Relaxed structures from a DFT study of one Kr atom in amorphous Ga2O3

They can include metastable forms, forms that only their symmetry keeps from distorting, and reference structures, such as a clean host or a free molecule. Many lattices were held, and may come from another functional. Learned potentials proposed many of the starting structures, and made any amorphous part.

A cell of the film with one added Kr (42 Ga, 1 Kr and 63 O atoms), relaxed in r2SCAN+rVV10:
106
Lattice="10.5724 -0.0735 -0.2664 -0.0715 10.5993 0.0797 -0.2648 0.0757 10.5738" pbc="T T T"
O 10.177 0.25 0.248
Ga 7.93 7.086 0.171
O 2.249 5.395 0.334
Ga 1.1 9.798 0.257
O 9.292 5.793 0.415
O 6.696 2.834 0.527
O 8.465 8.782 0.47
O 4.289 7.063 0.568
O 5.118 9.68 0.68
Ga 3.143 1.479 0.926
O 9.317 2.65 0.924
Ga 0.733 6.531 0.9
Ga 6.188 4.536 1.121
O 2.028 2.908 1.187
O 6.669 6.463 1.33
Ga 7.8 1.643 1.483
O 0.708 8.331 1.529
O 2.198 10.549 1.562
Ga 9.516 4.279 1.742
O 4.56 4.1 1.996
Ga 9.422 9.277 2.024
Ga 2.495 4.434 2.23
O 0.572 5.141 2.22
O 4.416 1.337 2.286
Ga 4.353 7.118 2.363
Ga 4.726 10.146 2.394
O 8.541 0.313 2.537
O 7.781 4.587 2.47
O 2.852 6.212 2.773
O 8.914 7.68 2.982
O 3.693 8.752 2.987
Ga 7.443 6.466 3.056
Ga 1.853 9.291 3.083
O 6.905 2.113 3.287
Ga 5.051 2.819 3.324
O 0.135 10.04 3.474
O 6.13 9.784 3.564
Ga 10.096 1.014 3.742
O 9.55 3.052 3.662
O 5.715 6.974 3.667
Ga 7.264 0.494 4.238
Ga 7.773 3.745 4.242
O 2.346 4.101 4.154
O 5.864 4.256 4.346
Ga 10.001 7.024 4.39
O 1.273 7.841 4.351
Ga 2.111 6.045 4.454
O 1.142 1.846 4.574
O 8.238 5.852 4.676
Ga 5.738 8.433 4.76
O 2.458 10.15 4.841
O 4.485 2.02 4.922
Ga 0.572 3.63 4.897
O 0.36 5.529 4.951
O 8.897 0.426 5.074
Ga 2.819 1.309 5.22
O 3.601 6.248 5.609
Ga 4.947 4.979 5.73
Ga 1.146 9.212 5.783
O 6.37 0.456 5.944
O 9.944 8.216 5.879
O 7.273 8.367 5.914
O 7.583 3.05 5.992
O 4.717 8.808 6.218
Ga 5.885 2.208 6.359
Ga 7.875 6.615 6.356
Ga 9.137 9.806 6.522
O -0.039 3.008 6.703
O 6.122 6.029 6.772
O 0.343 10.575 6.896
Ga 3.639 7.537 6.951
O 2.712 1.725 7.081
O 4.845 3.685 7.05
O 1.945 8.231 7.138
O 9.105 5.459 7.171
Ga 6.21 9.586 7.209
Ga 8.918 3.445 7.267
Ga 0.899 1.603 7.547
Kr 1.537 5.301 7.454
O 7.943 9.818 7.944
O 5.725 1.746 8.304
Ga 3.886 2.557 8.349
O 8.794 1.882 8.519
Ga 6.328 5.453 8.499
O 7.605 4.109 8.67
O 3.988 7.011 8.65
Ga 0.961 8.256 8.68
O 5.211 9.519 8.772
O 7.583 6.814 8.943
Ga 9.297 5.614 9.042
O 3.117 3.952 9.249
O -0.24 9.52 9.26
O 1.062 1.878 9.393
Ga 7.14 2.459 9.364
O 10.271 3.99 9.386
O 0.174 6.865 9.578
Ga 8.617 10.082 9.657
Ga 5.394 0.387 9.834
O 2.24 9.024 9.818
O 3.824 1.405 9.924
Ga 9.969 2.068 9.994
Ga 1.479 3.797 10.039
O 5.359 5.029 9.952
Ga 3.613 5.689 9.958
Ga 4.028 8.551 9.953
O 7.216 0.701 10.33

A cell of the film with one added Kr (42 Ga, 1 Kr and 63 O atoms), relaxed in r2SCAN+rVV10:
106
Lattice="10.5724 -0.0735 -0.2664 -0.0715 10.5993 0.0797 -0.2648 0.0757 10.5738" pbc="T T T"
O 10.222 0.23 0.171
Ga 7.923 7.079 0.178
Ga 1.12 9.725 0.224
O 2.266 5.419 0.427
O 9.297 5.797 0.435
O 6.749 2.834 0.519
O 8.471 8.768 0.482
O 4.362 7.074 0.602
O 4.944 9.876 0.634
Ga 3.138 1.516 0.872
Ga 0.683 6.515 0.921
O 9.379 2.611 0.961
O 2.026 2.956 1.103
Ga 6.155 4.505 1.097
O 6.673 6.412 1.313
Ga 7.831 1.623 1.473
O 0.676 8.318 1.53
O 2.2 10.561 1.489
Ga 9.52 4.242 1.801
O 4.554 4.074 2.001
Ga 9.446 9.22 2.035
Ga 2.491 4.434 2.237
O 4.317 1.366 2.333
O 0.55 5.174 2.299
Ga 4.355 7.117 2.396
Ga 4.689 10.192 2.413
O 8.562 0.29 2.536
O 7.756 4.558 2.467
O 2.901 6.184 2.855
O 8.93 7.639 2.999
O 3.684 8.769 2.973
Ga 7.454 6.419 3.05
Ga 1.857 9.309 3.079
O 6.895 2.079 3.282
Ga 5.055 2.813 3.339
O 0.15 10.042 3.448
O 6.124 9.775 3.533
Ga 10.079 1.012 3.694
O 9.533 3.116 3.663
O 5.738 6.974 3.669
O 2.317 4.064 4.137
Ga 7.264 0.472 4.244
Ga 7.754 3.724 4.245
O 5.859 4.261 4.338
O 1.307 7.842 4.333
Ga 10.034 7.014 4.424
O 1.074 1.883 4.515
Ga 2.12 6.015 4.512
O 8.259 5.816 4.677
Ga 5.782 8.432 4.764
O 2.446 10.215 4.849
Ga 0.549 3.677 4.936
O 4.51 2.012 4.96
O 8.904 0.466 5.071
Ga 2.762 1.44 5.146
O 0.428 5.567 5.169
Ga 4.963 4.904 5.761
O 3.518 6.04 5.759
O 9.97 8.306 5.82
Ga 1.17 9.196 5.785
O 6.351 0.336 5.938
O 7.304 8.322 5.921
O 7.551 3.006 5.991
O 4.764 8.646 6.253
Ga 5.905 2.095 6.414
Ga 7.85 6.564 6.352
Ga 9.217 9.877 6.531
O -0.089 3.13 6.695
O 0.474 0.049 6.821
O 6.11 5.995 6.781
O 2.548 2.252 6.886
Ga 3.614 7.417 6.963
O 4.963 3.655 7.134
O 1.853 7.984 7.077
O 9.099 5.471 7.18
Ga 6.295 9.468 7.249
Ga 8.872 3.478 7.257
Ga 0.851 1.748 7.495
Kr 3.233 10.425 7.775
O 8.022 9.836 7.927
O 5.843 1.655 8.294
Ga 3.736 2.825 8.298
O 8.837 1.905 8.499
Ga 6.257 5.424 8.524
O 7.587 4.124 8.688
O 4.046 7.045 8.673
Ga 0.965 8.1 8.677
O 2.813 4.325 8.859
O 7.527 6.779 8.966
O 5.525 9.386 8.952
Ga 9.245 5.579 9.055
O -0.211 9.399 9.241
O 1.107 1.938 9.339
Ga 7.191 2.444 9.357
O 10.222 3.981 9.412
O 0.22 6.704 9.559
Ga 8.637 10.049 9.657
Ga 5.43 0.463 9.781
O 3.906 1.72 9.891
O 5.216 4.907 9.925
O 2.237 8.807 9.884
Ga 10.017 2.062 9.988
Ga 1.433 3.912 9.982
Ga 3.55 5.765 9.954
Ga 4.102 8.555 9.992
O 7.26 0.695 10.355

A cell of the film with one added Kr (42 Ga, 1 Kr and 63 O atoms), relaxed in r2SCAN+rVV10:
106
Lattice="10.5724 -0.0735 -0.2664 -0.0715 10.5993 0.0797 -0.2648 0.0757 10.5738" pbc="T T T"
O 10.024 0.087 -0.114
O 7.417 0.822 -0.054
Ga 7.793 7.062 0.165
O 2.262 5.44 0.327
O 9.205 5.818 0.415
Ga 3.618 8.855 0.525
O 4.429 7.166 0.627
O 8.307 8.744 0.575
O 6.784 2.975 0.718
Ga 3.098 1.479 0.82
Ga 0.648 6.468 0.766
O 4.906 10.109 0.895
O 2.225 10.4 0.95
O 9.433 2.491 1.008
O 2.015 2.938 0.992
Ga 6.025 4.581 1.039
O 6.676 6.318 1.429
O 0.51 8.259 1.413
Ga 9.551 4.253 1.529
Ga 7.844 1.664 1.626
O 4.496 4.225 2.064
Ga 2.434 4.426 2.125
Ga 9.312 9.217 2.087
O 0.569 5.145 2.166
O 4.078 1.518 2.441
Ga 4.453 6.928 2.434
O 3.452 8.721 2.543
O 8.476 0.197 2.643
O 8.088 4.589 2.602
O 2.833 6.225 2.839
Ga 1.594 8.959 2.836
Ga 4.341 10.36 2.949
O 8.978 7.679 3.123
O 0.233 10.167 3.133
Ga 7.533 6.363 3.168
O 6.906 2.022 3.33
Ga 5.128 2.907 3.282
O 5.766 7.029 3.719
O 5.923 9.823 3.718
O 9.57 2.786 3.814
Ga 10.186 0.878 3.862
O 2.288 3.943 4.001
Ga 7.884 3.628 4.214
O 6.068 4.363 4.18
Ga 7.358 0.358 4.318
O 1.297 7.96 4.431
Ga 2.189 5.821 4.501
O 2.992 10.446 4.48
O 1.196 1.789 4.63
Ga 10.045 6.985 4.6
O 8.336 5.904 4.802
Ga 0.558 3.566 4.899
Ga 5.634 8.429 4.911
O 4.656 2.299 4.981
Ga 2.961 1.614 5.06
O 0.486 5.492 5.106
O 9.049 0.113 5.158
Ga 5.216 4.886 5.677
O 3.583 5.741 5.699
Ga 2.15 9.189 5.665
O 4.049 8.491 5.807
O 6.344 0.45 5.977
O 7.621 2.999 5.975
O 7.01 8.421 6.106
O 9.641 7.833 6.252
Ga 5.972 2.204 6.479
Ga 8.006 6.704 6.491
O 0.898 10.446 6.501
O 0.065 2.98 6.714
O 6.232 6.051 6.686
Ga 9.74 9.667 6.723
O 2.849 1.993 6.949
Ga 3.656 7.089 6.934
O 1.923 7.725 6.992
Ga 8.991 3.393 7.182
O 5.085 3.791 7.167
O 9.098 5.267 7.222
Ga 6.69 9.78 7.331
Ga 1.1 1.563 7.372
O 8.388 10.055 7.929
Kr 3.425 10.067 8.189
Ga 3.878 2.901 8.329
O 5.785 1.79 8.368
O 8.644 2.114 8.532
Ga 6.041 5.637 8.507
O 4.384 6.811 8.52
Ga 0.944 7.821 8.498
O 2.757 4.338 8.726
O 0.14 9.436 8.715
O 7.462 6.913 8.925
O 7.404 4.377 8.959
Ga 9.05 5.443 9.075
O 6.136 9.653 9.073
O 1.026 1.855 9.218
Ga 7.068 2.664 9.472
O -0.012 6.667 9.484
O 10.2 3.951 9.602
Ga 8.052 10.086 9.759
Ga 5.374 0.502 9.901
O 3.922 1.802 9.93
Ga 9.938 1.991 9.899
Ga 1.434 3.854 9.865
O 5.046 4.868 9.944
Ga 3.514 5.939 9.919
O 2.017 8.301 10.022
Ga 0.593 9.718 10.494

A cell of the film with one added Kr (42 Ga, 1 Kr and 63 O atoms), relaxed in r2SCAN+rVV10:
106
Lattice="10.5724 -0.0735 -0.2664 -0.0715 10.5993 0.0797 -0.2648 0.0757 10.5738" pbc="T T T"
O 10.095 0.178 0.02
O 7.483 0.852 -0.035
Ga 7.741 7.11 0.12
O 8.718 5.531 0.32
O 6.748 3.069 0.549
O 2.244 5.196 0.497
O 4.024 7.115 0.546
O 8.495 8.718 0.461
Ga 3.505 8.878 0.485
Ga 3.256 1.448 0.811
O 5.163 9.731 0.751
Ga 0.946 6.522 1.044
O 9.419 2.606 1.095
Ga 6.226 4.718 1.085
O 2.082 2.783 1.159
O 2.343 10.426 1.206
O 0.985 8.337 1.406
O 6.475 6.655 1.48
Ga 7.776 1.783 1.567
Ga 9.407 4.373 1.656
O 4.615 4.161 1.993
Ga 9.263 9.333 2.038
Ga 2.654 4.322 2.178
O 4.434 1.382 2.276
Ga 4.502 7.003 2.35
O 0.315 5.408 2.353
O 8.398 0.276 2.537
O 7.743 4.707 2.538
Ga 4.809 10.222 2.548
O 3.661 8.742 2.593
O 2.901 6.197 2.763
Ga 1.787 9.312 2.918
O 8.917 7.746 3.056
O 0.166 10.243 3.093
Ga 7.411 6.56 3.208
O 6.945 2.118 3.312
Ga 5.171 2.868 3.287
Ga 10.142 1.068 3.676
O 9.539 3.064 3.759
O 6.03 9.729 3.78
O 5.639 7.006 3.862
O 2.216 4.027 3.976
Ga 7.373 0.427 4.229
Ga 7.84 3.879 4.3
O 5.937 4.305 4.327
O 1.283 7.984 4.324
Ga 2.071 5.959 4.352
O 2.7 10.389 4.412
Ga 10.055 7.05 4.468
O 1.114 1.87 4.673
O 8.259 5.88 4.764
O 4.532 2.23 4.916
O 9.079 0.241 4.975
Ga 0.532 3.669 4.968
Ga 5.416 8.443 5.035
Ga 2.872 1.51 5.074
O 0.459 5.582 5.171
Ga 5.035 4.988 5.713
O 3.383 5.769 5.697
Ga 2.015 9.25 5.723
O 6.354 0.578 5.851
O 3.806 8.464 5.928
O 7.674 3.083 5.999
O 9.448 7.943 5.99
O 6.869 8.461 6.159
Ga 5.975 2.327 6.363
Ga 9.732 9.706 6.427
Ga 7.99 6.767 6.483
O 6.168 6.07 6.709
O 0.851 10.5 6.713
O 0.095 3.075 6.804
O 1.448 7.956 6.942
O 2.852 1.759 6.995
Ga 3.032 7.013 6.96
O 4.985 3.781 7.145
Ga 6.872 10 7.184
Ga 8.984 3.482 7.297
O 9.181 5.428 7.27
Ga 1.052 1.599 7.476
O 8.583 10.37 7.628
O 5.803 1.743 8.259
Ga 3.978 2.541 8.316
Ga 6.302 5.432 8.415
O 8.746 2.047 8.565
O 2.485 6.426 8.584
Kr 4.798 8.102 8.556
O 7.551 4.162 8.671
Ga 1.005 7.822 8.745
O 10.247 9.079 8.847
O 7.537 6.887 8.86
O 6.618 9.779 8.977
Ga 9.198 5.518 9.148
O 3.088 3.88 9.195
O 1.04 1.771 9.341
Ga 7.119 2.536 9.414
Ga 8.547 9.915 9.481
O 10.277 3.939 9.551
O 2.171 9.104 9.59
O 3.965 1.307 9.839
Ga 5.588 0.317 9.877
O 5.271 5.319 9.92
Ga 3.446 5.691 9.948
O 0.052 6.702 9.874
Ga 9.913 2.051 10.004
Ga 1.477 3.682 10.001
Ga 0.694 9.883 10.543

A cell of the film with one added Kr (42 Ga, 1 Kr and 63 O atoms), relaxed in r2SCAN+rVV10:
106
Lattice="10.8841 0.0371 -0.0836 0.0385 10.5013 -0.0126 -0.0799 -0.0118 10.5327" pbc="T T T"
Ga 10.899 5.436 -0.091
O 3.393 4.229 0.135
O 4.14 7.097 0.135
Ga 5.644 0.504 0.36
O 5.332 2.389 0.372
O 9.132 5.041 0.375
Ga 0.364 1.987 0.533
O 6.307 5.344 0.601
O 0.759 0.145 0.806
Ga 5.872 7.329 0.973
O 2.149 2.28 1.091
Ga 2.483 7.542 1.051
Ga 10.48 9.302 1.091
O 5.585 9.299 1.24
O 7.246 0.601 1.377
Ga 8.648 1.677 1.515
Ga 6.042 3.728 1.502
Ga 2.468 0.4 1.663
Ga 2.527 4.237 1.811
O 0.518 4.758 1.791
O 0.512 7.777 1.837
O 7.845 3.299 1.956
O 7.639 7.719 1.982
Ga 9.467 4.305 2.098
O 10.312 2.435 2.171
O 2.81 9.007 2.255
Ga 7.369 9.527 2.312
O 4.102 0.747 2.528
O 4.51 4.036 2.543
O 2.678 6.015 2.527
O 9.346 10.04 2.51
O 5.107 7.342 2.818
Ga 0.582 6.266 2.973
Ga 4.638 9.242 2.987
O 9.528 5.78 3.232
O 1.46 0.509 3.403
O 2.409 3.187 3.527
Ga 4.616 5.723 3.488
Ga 7.861 6.652 3.454
Ga 4.12 2.308 3.554
O 6.624 5.246 3.613
O 6.055 2.345 3.78
O 6.241 9.864 3.797
Ga 0.624 2.134 3.867
Ga 1.914 9.305 3.99
Ga 9.912 10.059 4.287
O 0.362 3.848 4.548
O 0.262 8.665 4.598
Ga 6.936 3.693 4.694
O 1.29 6.209 4.726
O 3.546 8.991 4.759
O 8.708 3.242 4.939
Ga 5.904 0.846 5.026
O 10.43 1.194 4.997
Ga 2.159 4.493 4.979
O 8.074 7.572 5.045
O 4.015 5.079 5.196
O 4.1 1.511 5.277
O 8.397 10.3 5.309
Ga 10.009 4.29 5.701
Ga 8.772 1.553 5.937
Ga 0.222 7.197 5.885
O 6.896 1.981 6.196
O 9.722 6.021 6.212
Ga 7.346 8.966 6.186
O 6.717 4.729 6.255
O 2.225 3.355 6.43
O 5.837 10.054 6.385
Ga 7.779 6.263 6.53
Ga 4.141 9.372 6.458
Ga 4.942 4.695 6.829
O 6.302 7.443 6.783
Ga 3.374 1.968 6.992
O 1.09 8.023 7.179
O 10.432 3.523 7.34
O 3.145 0.159 7.417
O 4.876 2.974 7.662
O 8.752 1.416 7.818
O 8.361 9.03 7.83
Ga 6.545 2.153 8.048
Kr 0.363 0.166 8.078
Ga 1.332 3.748 8.096
O 4.104 8.44 8.09
O 1.992 5.499 8.164
O 4.833 5.667 8.389
O 8.028 6.085 8.394
Ga 5.571 7.4 8.464
O 2.438 2.361 8.71
Ga 9.398 2.901 8.821
Ga 1.138 7.253 8.807
O 7.596 3.428 8.998
Ga 3.09 9.712 9.048
Ga 8.382 10.517 9.051
O 6.542 0.622 9.192
Ga 8.608 7.733 9.193
O 10.31 6.92 9.38
Ga 3.353 5.665 9.581
O 0.146 3.519 9.839
Ga 7.495 5.08 9.838
O 6.722 7.719 9.857
O 1.901 8.624 9.901
Ga 3.463 2.415 10.232
O 9.363 1.588 10.319
O 9.097 9.261 10.298
O 3.64 0.395 10.373
O 1.636 6.19 10.476

A cell of the film with one added Kr (42 Ga, 1 Kr and 63 O atoms), relaxed in r2SCAN+rVV10:
106
Lattice="10.8841 0.0371 -0.0836 0.0385 10.5013 -0.0126 -0.0799 -0.0118 10.5327" pbc="T T T"
O 5.51 2.474 0.002
O 9.594 5.076 0.027
O 4.336 7.138 -0.038
O 3.319 4.299 0.11
O 6.473 5.347 0.184
O 1.946 6.96 0.196
O 8.675 9.366 0.201
Ga 5.815 0.508 0.281
Ga 6.025 7.208 0.749
O 2.18 2.011 1.007
O 5.759 9.276 1.05
Ga 6.18 3.809 1.159
O 0.69 10.361 1.215
Ga 10.442 8.928 1.259
Ga 8.672 1.726 1.417
Ga 3.179 7.354 1.511
O 7.201 0.734 1.617
O 7.963 3.45 1.552
O 0.712 4.882 1.624
Ga 9.734 4.259 1.731
O 7.679 7.368 1.69
Ga 2.496 4.169 1.765
Ga 7.578 9.338 1.881
Ga 2.428 0.415 2.001
O 10.252 2.446 2.136
O 4.776 3.957 2.347
O 3.059 9.076 2.299
O 4.978 7.211 2.493
O 4.229 0.8 2.604
O 0.723 7.899 2.557
O 2.809 5.868 2.684
Ga 4.873 9.425 2.737
O 9.28 9.36 2.687
O 9.651 5.589 3.069
Ga 0.674 6.139 3.098
Ga 8.025 6.502 3.265
O 2.563 3.249 3.39
Ga 4.73 5.609 3.403
Ga 4.289 2.45 3.487
O 6.521 9.314 3.519
O 1.466 0.426 3.647
O 6.692 5.227 3.566
Ga 0.193 1.806 3.804
Ga 1.54 9.029 3.927
O 6.138 2.339 4.082
O 9.693 0.925 4.512
Ga 9.436 9.563 4.5
O 0.466 3.396 4.711
Ga 6.984 3.836 4.776
O 8.023 7.446 4.848
O 1.2 5.927 4.877
Ga 2.216 4.301 4.955
O 2.875 8.494 5.02
O 4.122 4.972 5.064
O 0.042 8.594 5.057
O 8.621 3.188 5.219
O 3.918 1.935 5.299
Ga 6.751 8.794 5.332
Ga 5.583 1.144 5.453
O 5.261 9.876 5.604
Ga 10.07 4.2 5.692
O 8.121 9.991 5.717
Ga 8.549 1.354 5.98
O 9.679 5.959 6.065
Ga 0.296 7.06 6.098
O 6.695 4.887 6.332
Ga 3.662 9.341 6.359
Ga 7.85 6.403 6.547
Kr 0.829 0.707 6.597
O 6.806 1.769 6.626
O 2.403 3.827 6.729
Ga 4.863 4.815 6.794
O 6.352 7.609 6.784
Ga 3.39 2.243 7.074
O 3.527 0.415 7.367
O 10.473 3.645 7.382
O 1.066 7.729 7.565
O 9.134 1.246 7.742
O 4.903 3.182 7.761
O 4.364 5.93 8.149
O 3.824 8.602 8.104
O 9.311 9.093 8.241
Ga 1.26 3.652 8.306
Ga 6.406 2.285 8.392
O 8.389 6.314 8.397
Ga 5.314 7.547 8.364
Ga 9.534 2.747 8.737
O 2.507 2.297 8.752
Ga 0.229 8.7 8.787
O 7.793 3.407 8.944
O 1.356 5.348 8.942
Ga 3.085 10.117 8.955
Ga 8.497 0.083 9.125
O 6.682 0.575 9.168
O 1.245 10.182 9.277
Ga 8.494 7.893 9.461
Ga 3.085 5.903 9.591
O 6.631 7.847 9.594
Ga 7.882 5.092 9.67
O 0.233 2.877 9.772
O 10.357 7.675 10.216
O 3.879 0.443 10.346
O 9.374 1.302 10.292
Ga 3.517 2.422 10.28
Ga 0.332 5.899 10.413
Ga 0.542 1.215 10.505

A cell of the film with one added Kr (42 Ga, 1 Kr and 63 O atoms), relaxed in r2SCAN+rVV10:
106
Lattice="10.8841 0.0371 -0.0836 0.0385 10.5013 -0.0126 -0.0799 -0.0118 10.5327" pbc="T T T"
O 9.492 1.33 -0.038
O 5.594 2.46 0.008
O 7.97 9.398 -0.023
Ga 5.91 0.437 0.118
O 3.437 4.279 0.117
O 1.373 7.517 0.157
O 6.457 5.264 0.313
O 9.784 7.082 0.51
Ga 5.767 7.157 0.706
O 5.546 9.222 0.913
O 2.269 2.107 0.969
Ga 10.606 8.806 1.1
Ga 6.25 3.669 1.242
O 0.843 10.355 1.25
O 0.649 4.756 1.541
Ga 2.88 7.386 1.466
O 7.061 0.693 1.637
Ga 8.715 1.465 1.673
O 7.992 3.274 1.688
Ga 2.444 4.072 1.711
Ga 9.725 4.056 1.739
O 7.484 7.391 1.657
Ga 7.451 9.306 1.855
Ga 2.393 0.585 2.053
O 10.252 2.322 2.385
O 4.838 3.989 2.398
O 4.793 7.109 2.384
O 2.944 9.083 2.364
O 9.296 9.781 2.37
O 2.532 5.889 2.549
O 4.201 0.848 2.568
O 0.616 7.904 2.646
Ga 4.745 9.496 2.559
O 9.653 5.495 2.986
Ga 0.6 6.095 3.066
Ga 8.138 6.551 3.207
O 2.613 3.262 3.408
Ga 4.898 5.607 3.402
O 6.291 9.211 3.406
Ga 4.38 2.478 3.507
O 6.791 5.359 3.743
O 1.598 0.52 3.756
Ga 1.508 9.142 3.809
O 6.298 2.379 3.941
Ga 0.262 1.81 4.043
Ga 9.4 9.592 4.28
O 8.327 7.971 4.373
Ga 7.108 3.814 4.826
O 0.543 3.425 4.863
Ga 2.23 4.371 4.919
O 1.086 5.921 4.915
O 10.066 0.765 4.95
O 4.077 5.106 5.001
O 0.104 8.758 5.019
O 2.659 8.329 5.109
Ga 6.772 8.779 5.148
O 8.76 3.112 5.168
O 7.801 10.41 5.188
Ga 5.977 1.055 5.265
O 4.253 1.983 5.308
O 5.285 9.886 5.624
Ga 10.073 4.316 5.72
O 9.215 5.898 5.778
Ga 1.09 7.48 5.935
Ga 8.71 1.394 6.094
Ga 3.629 9.431 6.168
O 6.573 4.742 6.405
O 6.929 1.907 6.576
O 6.465 7.531 6.579
O 2.54 3.912 6.719
Ga 4.723 4.696 6.741
Ga 7.764 6.141 6.802
O 2.832 0.419 6.922
Ga 3.404 2.201 6.931
Kr 9.195 8.747 7.131
O 10.483 3.77 7.437
O 1.26 7.602 7.684
O 4.856 3.128 7.81
O 9.286 1.168 7.879
O 3.996 8.844 7.929
O 4.316 5.978 8.01
Ga 5.314 7.593 8.111
Ga 6.427 2.302 8.313
Ga 1.299 3.624 8.296
O 8.424 6.291 8.584
O 2.602 2.276 8.662
Ga 3.151 10.387 8.683
Ga 9.561 2.818 8.844
O 7.787 3.419 8.827
O 6.751 0.616 9.025
Ga 0.854 8.541 9.143
O 1.388 5.293 9.165
O 1.434 10.285 9.224
Ga 8.611 0.101 9.331
Ga 3.184 5.719 9.482
O 6.417 7.523 9.527
O 0.353 2.7 9.671
O 10.085 9.145 9.678
Ga 7.831 4.986 9.77
Ga 8.337 7.714 9.925
O 4.017 0.526 10.101
Ga 3.631 2.432 10.209
Ga 0.575 1.08 10.436
O 9.527 4.541 10.4
Ga 0.126 5.811 10.489
O 3.876 7.083 10.485

A cell of the film with one added Kr (42 Ga, 1 Kr and 63 O atoms), relaxed in r2SCAN+rVV10:
106
Lattice="10.8841 0.0371 -0.0836 0.0385 10.5013 -0.0126 -0.0799 -0.0118 10.5327" pbc="T T T"
O 3.332 4.322 0.021
O 5.512 2.46 0.072
O 9.564 5.168 0.123
O 1.968 6.976 0.193
O 8.732 9.318 0.246
Ga 5.771 0.511 0.258
O 6.417 5.344 0.315
Ga 6.057 7.237 0.782
O 2.226 2.119 0.907
O 5.73 9.299 1.037
Ga 10.429 9.064 1.248
O 0.78 10.435 1.203
Ga 6.176 3.76 1.253
Ga 8.687 1.674 1.547
Ga 3.215 7.363 1.477
O 7.176 0.715 1.631
O 7.991 3.439 1.56
O 0.738 4.853 1.595
Ga 2.525 4.109 1.712
Ga 9.782 4.228 1.777
O 7.695 7.412 1.794
Ga 2.452 0.559 1.934
Ga 7.611 9.357 1.979
O 10.234 2.412 2.317
O 3.05 9.106 2.308
O 4.722 3.978 2.36
O 4.932 7.201 2.422
O 4.251 0.857 2.535
O 0.659 7.943 2.468
O 2.765 5.877 2.637
Ga 4.869 9.499 2.695
O 9.351 9.731 2.708
O 9.729 5.594 3.068
Ga 0.708 6.183 3.067
O 2.544 3.223 3.389
Ga 4.721 5.628 3.408
Ga 8.107 6.5 3.405
Ga 4.291 2.473 3.529
O 6.445 9.274 3.543
O 1.63 0.523 3.641
O 6.638 5.323 3.648
Ga 1.606 9.15 3.723
Ga 0.235 1.751 3.963
O 6.141 2.416 4.061
Ga 9.527 9.445 4.574
O 8.368 7.808 4.666
O 0.468 3.432 4.777
Ga 7.068 3.888 4.848
Ga 2.177 4.349 4.899
O 1.243 6.011 4.89
O 10.207 0.725 5.037
O 8.608 2.795 4.985
O 3.986 5.069 5.026
O 2.905 8.413 5.027
O 0.308 8.659 4.991
Ga 6.837 8.79 5.337
O 4.038 2.005 5.383
Ga 5.753 1.247 5.472
O 8.479 5.262 5.478
Ga 9.856 4.027 5.582
O 8.102 10.095 5.638
O 5.352 9.989 5.662
Ga 1.472 7.572 5.955
Ga 8.701 1.26 6.096
Ga 3.751 9.445 6.285
O 6.258 4.542 6.486
O 6.898 1.8 6.744
O 2.491 3.897 6.727
O 6.311 7.522 6.685
Ga 4.437 4.62 6.841
Ga 7.38 6.007 6.768
O 2.739 0.312 7.032
Ga 3.188 2.095 7.032
Kr 10.258 6.649 6.959
O 10.359 3.724 7.332
O 1.6 8.212 7.667
O 9.287 1.209 7.85
O 4.655 2.936 8.035
O 4.149 8.934 8.038
O 4.229 5.991 8.071
O 9.256 9.097 8.232
Ga 1.153 3.714 8.284
Ga 5.271 7.561 8.431
Ga 6.353 2.264 8.451
O 8.144 6.166 8.468
O 2.251 2.253 8.678
Ga 0.21 8.799 8.698
Ga 9.48 2.78 8.757
Ga 2.875 10.13 8.786
O 1.319 5.412 8.907
O 7.747 3.388 9.011
Ga 8.535 0.092 9.219
O 6.729 0.564 9.214
O 1.075 10.34 9.239
Ga 8.505 7.849 9.448
Ga 3.067 5.936 9.583
O 6.659 7.868 9.607
O 0.129 3.027 9.814
Ga 7.835 5.015 9.863
Ga 3.558 2.489 10.032
O 3.858 0.519 10.068
O 10.395 7.678 10.062
O 9.401 1.304 10.406
Ga 0.33 5.922 10.443
O 4.298 7.194 10.386
Ga 0.536 1.312 10.463
